First-principles data

When a (010) film of Nb3Mo2Ru (about 14 Å thick ({110} on the underlying cubic axes), with Ag for the outermost Ru) is calculated with DFT (PBEsol), the DOS near EF (about ±0.2 eV) is 0.691 states/eV per atom. We ran DSH+SOC on In substituting for Ga in GaAl2P2Sb (space group I-4m2) (1 in 5) and found that its calculated maximum bandgap in the neighbourhood of the Fermi energy is 1.542 eV and its calculated gap between the highest occupied and lowest unoccupied levels is 1.542 eV. When the Ag₂PO₄(001) surface (space group Fddd, #70) (8.9 Å film) is calculated with r2SCAN meta-GGA, the WF is 6.94 eV. We ran TM on InGaSe₃ (space group Cmc2₁, #36) and found that its effective mass of electrons is 0.15 m_0. We ran r2SCAN meta-GGA on Sc substituting for Zr (Sc_Zr) (13-fold site) in Zr₃Co₂Si₄ (space group C2/m, #12) (1 in 9) and found that its length of lattice vector a is 9.924 Å, its lattice parameter b is 3.875 Å, its lattice parameter c is 7.501 Å, its average bond length at the dopant site (13 nearest neighbors) is 2.850 Å and its lattice volume change on a per-atom basis is -0.143 %. We ran DFT (PBEsol) on a neutral Ta monovacancy (V_Ta) in CuTaGe₂ (space group P4/nmm, #129) (32-atom cell, from the pure elements) and found that its E_form is 1.65 eV. When Ni₄Pt₃Co₂ (space group C2/m, #12) is calculated with DFT (PBEsol), the formation energy per atom is -0.07 eV/atom. We ran HSE06 hybrid DFT on ordered Mg₀.₂Cd₀.₄Hg₀.₄S (space group Imm2, #44) and found that its calculated smallest valence-to-conduction band gap at the same k-point is 1.526 eV. When the GaZn₃Cu(010) surface (space group Cmcm, #63) (11.5 Å film) is calculated with HISS, the WF is 4.04 eV. We ran MACE-MPA-0 (machine-learned potential) on Rb substituting for Sr (Rb_Sr) in cubic double perovskite TaAlSr₂O₆ (1 in 8) and found that its substitution energy E_sub is 4.19 eV. We ran HISS on MnCrSe₄ (space group P2/m, #10) and found that its DOS near EF (about ±0.2 eV) is 0.217 states/eV per atom, its spin polarization P close to the Fermi level is 51.49 % and its largest local magnetic moment (spin contribution) is 3.862 μ_B. When Bi substituting for Se (Bi_Se) in W₃NbS₆Se₂ (space group Imm2, #44) (1 in 4) is calculated with rVV10, the DOS near EF (about ±0.4 eV) is 0.391 states/eV per atom. When Bi substituting for Zr (Bi_Zr) in ordered Hf₀.₇₅Zr₀.₂₅O₂ (space group I-42m, #121) (1 in 5) is calculated with SevenNet-l3i5 (machine-learned potential), the substitution energy E_sub is 7.37 eV. When the (101) surface of Rh5Ni4 (space group I4/mmm) (6.6 Å film) is calculated with PBEsol+DMFT, the highest long-lived on-site d-electron moment in the paramagnetic (PM) phase is 0.350 μ_B, the maximum instantaneous local moment of a d shell is 1.305 μ_B and the quasiparticle mass enhancement is 1.715. We ran HSE06 hybrid DFT on a neutral N monovacancy (V_N) (next to 2 Ti and 4 Zr) in TiZr₂N₂ (space group C2/m, #12) (30-atom cell) and found that its DOS near EF (about ±0.4 eV) is 0.342 states/eV per atom. We ran DFT (PBEsol) on Au substituting for Mg (Au_Mg) in Mg₂SrH₆ (space group P-31m, #162) (1 in 6) and found that its substitution energy E_sub is 1.87 eV.